DFT results

crystal, symmetry, system, experiment, theory, remark, calculated energy band gap [eV]
V4Pd intermetallic, Fmmm, -, -, HSEsol, -, 0.00
MgAgBi intermetallic, -, "(110)-oriented slab, ≈12-Å-thick layer", -, HSE06, -, 0.00
Hf2V2C3 (hafnium vanadium carbide), C2/m, "(001) facet, 10.0 Å thick layer", -, HISS, -, 0.00
CoPtCuAl5 intermetallic, P4mm, "(110) facet, 6.0 Å thick layer", -, HSE06, -, 0.00
Hf2AgCuK2S6, Amm2, -, -, PBEsol, -, 0.74
BaPd2InGe (barium palladium indium germanide), P4/nmm, "(100) facet, 6.7 Å thick layer", -, r2SCAN, -, 0.00
LaFeSi3 (lanthanum iron silicide), I4mm, "(100) facet, 8.3 Å thick layer", -, HISS, -, 0.00
Sc4SbTeSe2, P2/m, -, -, HSE06, -, 0.00
ZnAg2SiO4, I-4, "(100) facet, 7.4 Å thick layer", -, HSE06, -, 2.29
LuPtSn intermetallic, P-62m, "(10-10) facet, 19.1 Å thick layer", -, r²SCAN+SOC, -, 0.00
Ti3VTe8 (titanium vanadium telluride), R-3m, "atomically thin sheet, 2-layer-thick film", -, r2SCAN, -, 0.00
GeO2, Pnma, "(100) facet, 7.2 Å thick layer", "bulk GeO2 (rutile, P42/mnm): band gap = 4.68 eV", LDA, -, 2.18
SrNiSi2 (strontium nickel silicide), R3m, -, -, HSE03, -, 0.00
MnBaAs2O8, C2/m, "(100) facet, 8.1 Å thick layer", -, HISS, not the ground state, 2.74
MgLaAgSi2 (magnesium lanthanum silver silicide), I-4m2, "(100) facet, 4.2 Å thick layer", -, r2SCAN, -, 0.00
RhPd intermetallic, -, "(11-20)-oriented slab, ≈10-Å-thick layer", -, N12, -, 0.00